Relaxed structures from a DFT study of the aqueous oxidation of the Si-H bond of Si(GeH3)3-H (a cluster model of SiGe) by H2O2 with HCl; 3 further explicit waters, its parts already together, one-step oxidation

They can include metastable forms and fragments. Learned potentials proposed many of the starting structures.

The reactants' complex (1 Cl, 3 Ge, 19 H, 5 O and 1 Si atoms, singlet), relaxed in B3LYP-D4 in a continuum of water:
29
pbc="F F F"
Ge -1.732 -1.815 0.217
Si -0.503 -0.325 -1.187
Ge 0.978 -1.549 -2.607
Ge -2 1.014 -2.482
H 0.318 0.573 -0.336
O 2.937 -1.117 0.869
O 3.764 -0.051 0.375
Cl 2.384 2.69 0.522
O 0.274 1.812 2.4
O -2.127 1.966 1.464
O 0.995 -0.588 2.772
H -0.789 -2.636 1.125
H -2.709 -1.043 1.133
H -2.561 -2.803 -0.629
H 0.215 -2.605 -3.432
H 2.041 -2.294 -1.763
H 1.724 -0.614 -3.581
H -2.868 1.913 -1.572
H -1.227 1.93 -3.454
H -2.949 0.125 -3.312
H 2.582 -1.521 0.053
H 3.194 0.765 0.457
H 0.958 2.155 1.727
H 0.511 0.812 2.562
H -0.659 1.868 1.984
H -2.185 2.263 0.54
H -2.531 1.081 1.462
H 0.291 -1.237 2.611
H 1.676 -0.767 2.081

The products' complex (1 Cl, 3 Ge, 19 H, 5 O and 1 Si atoms, singlet), relaxed in B3LYP-D4 in a continuum of water:
29
pbc="F F F"
Ge 1.421 -2.034 2.305
Si 0.583 0.12 1.687
Ge -0.192 1.324 3.609
Ge 2.321 1.368 0.604
H -0.632 -1.588 -0.37
O -0.686 -0.195 0.633
O -0.888 -1.007 -3.185
Cl -1.69 2.252 -0.89
O -3.123 0.214 -2.796
O 0.507 1.125 -2.838
O -0.608 -2.334 -1.025
H 2.61 -1.884 3.275
H 1.904 -2.807 1.059
H 0.331 -2.879 3
H -1.298 0.542 4.352
H 0.974 1.562 4.592
H -0.768 2.7 3.208
H 2.737 0.69 -0.723
H 3.569 1.433 1.511
H 1.89 2.813 0.279
H -1.065 0.584 0.143
H -0.256 -0.203 -3.085
H -3.781 -0.308 -2.31
H -1.823 -0.6 -3.075
H -2.801 0.893 -2.153
H 1.331 0.971 -2.348
H -0.09 1.586 -2.198
H -0.739 -1.596 -2.349
H 0.262 -2.747 -0.91

The reactants' complex (1 Cl, 3 Ge, 19 H, 5 O and 1 Si atoms, singlet), relaxed in B3LYP-D4 in a continuum of water:
29
pbc="F F F"
Ge -0.981 -2.216 3.917
Si -0.912 -1.412 1.667
Ge -2.759 -2.282 0.426
Ge -0.994 0.978 1.679
H 0.359 -1.86 1.034
O 0.336 0.151 -2.724
O 0.371 -0.703 -1.576
Cl 2.762 -0.031 -4.202
O 0.156 2.496 -1.916
O 3.066 2.232 -1.95
O 2.334 0.279 -0.174
H -2.3 -1.784 4.59
H 0.189 -1.649 4.75
H -0.901 -3.757 3.965
H -2.715 -3.824 0.367
H -4.086 -1.868 1.096
H -2.763 -1.744 -1.02
H -2.005 1.475 2.733
H -1.441 1.536 0.31
H 0.386 1.586 2.016
H -0.257 2.511 -1.033
H -0.407 3.052 -2.482
H 0.228 1.163 -2.383
H 1.259 0.049 -3.264
H 2.679 1.018 -0.737
H 3.105 1.623 -2.72
H 2.161 2.595 -1.989
H 2 0.706 0.631
H 1.13 -0.32 -1.008
